Simulation summary

At the DFT-r2SCAN level, orthorhombic TiC2O6 (C222, No. 21) shows a calculated smallest direct gap of 3.208 eV.

According to PET-OMAD-S (machine-learned potential), trigonal Ga2InP3 (P3m1, No. 156) (on the lattice of InGa2As3) has an elastic constant C44 of 30.69 GPa, a Poisson's ratio (Hill average) of 0.178, a longitudinal speed of sound in a polycrystal of 4.756 km/s, a transverse speed of sound in a polycrystal of 2.977 km/s and an elastic Debye temperature of 335.7 K.

At the GW (G₀W₀@PBE) level, wurtzite ZnS shows a calculated smallest direct gap of 3.469 eV. In experiments on it, the band gap is 3.91 eV (2H, 2 K, gap at Gamma).

According to DFT-r2SCAN, Ru4HfTiSi4 (P4/mmm) has a formation energy of -0.68 eV/atom.